Simulation summary

r²SCAN+rVV10 run on t-ZrO2 (110) slab in vacuum (P42/nmc, 6 cation layers), indexed on a 3.6 × 3.6 × 5.2 Å cell, at +3% biaxial strain, bare, held to its symmetry (remark: not checked against measurements) finished: ΔE_bulk of the parent crystal at the same strain vs. the strain-free m-phase (P21/c) = 132.1 meV per cation
r²SCAN+rVV10 run on free-standing (111) slab of cubic (Fm-3m) HfO2 with 5 cation layers, at -3% biaxial strain, bare, held to its symmetry (remark: not checked against measurements) finished: ΔE_bulk of the parent crystal at the same strain vs. the strain-free m-phase (P21/c) = 268.1 meV per cation
r²SCAN on r²SCAN+rVV10 geometries run on t-Hf0.5Zr0.5O2 (101) slab in vacuum (P42/nmc, 5 cation layers), indexed on a 3.6 × 3.6 × 5.2 Å cell, Hf and Zr in alternate planes, at +3% biaxial strain, bare (remark: not checked against measurements) finished: ΔE_bulk of the parent crystal at the same strain vs. the strain-free m-phase (P21/c) = 144.5 meV per cation